{"compound": "Ti3Br2Cl4", "space_group": "P1", "method": "r2SCAN+D3(BJ)", "energy of mixing from TiCl2 and TiBr2 in the R3m structure [meV/atom]": 4.742}